Task: estimate the PET-OMAD-S (machine-learned potential) result for Y2CS [#160] (remark: without LO-TO splitting).
Answer: highest zone-center phonon 480 cm-1

Task: estimate the BEEF-vdW result for KSbS2 [#164] (remark: without LO-TO splitting).
Answer: highest zone-center phonon 246 cm-1

Q: What does r²SCAN give for CaB2HfO6 [R-3c] (remark: without LO-TO splitting)?
A: The highest zone-center phonon is 1253 cm-1.

Q: What does PET-OMAD-S (machine-learned potential) give for LiMgSeCl [R3m] (remark: without LO-TO splitting)?
A: The highest zone-center phonon is 343 cm-1.

Q: What does GGA-PBEsol give for AlIr2Mo [#123] (remark: without LO-TO splitting)?
A: The highest zone-center phonon is 372 cm-1.

Task: estimate the GGA-PBEsol result for MgCd3S3Se [P3m1] (at 2 GPa) (remark: without LO-TO splitting).
Answer: highest zone-center phonon 335 cm-1

Task: estimate the GGA-PBEsol result for NiAuCo [#107] (remark: without LO-TO splitting).
Answer: highest zone-center phonon 263 cm-1

Q: What does MACE-MPA-0 (machine-learned potential) give for Cu2AgPt [#225] (remark: without LO-TO splitting)?
A: The highest zone-center phonon is 186 cm-1.